{"formula": "CF-type monocalcium aluminate", "xc": "Boltzmann equation in r²SCAN", "relative coherence contribution to the lattice thermal conductivity at 300 K (BTE, r2SCAN) [%]": 5.41, "ratio of maximum to minimum directional lattice thermal conductivity at 300 K from the Boltzmann transport equation with the r2SCAN functional": 2.29, "lowest directional κ_L at 300 K (r2SCAN, phonon BTE) [W/m·K]": 9.70, "mean ratio of phonon line width to phonon frequency at 300 K (DFT-BTE, r2SCAN) [%]": 1.01, "isotropic average of the lattice thermal conductivity tensor at 300 K (Boltzmann transport, r2SCAN meta-GGA) [W/m·K]": 14.17, "mean phonon thermal conductivity κ_ph at 300 K and 20 nm grain size calculated with the r2SCAN functional [W/m·K]": 7.07}
{"formula": "AlSiSe3", "sg": "P-31m", "xc": "r²SCAN+D4", "bulk modulus B [GPa]": 35}
{"formula": "ordered BeGeAs1.5P0.5", "sg": "C2", "xc": "DFT-r2SCAN", "modulus of elasticity in shear [GPa]": 61, "Young's modulus [GPa]": 147}
{"formula": "Ti6In2O", "sg": "C2/m", "xc": "DFT-r2SCAN", "bulk modulus B [GPa]": 118}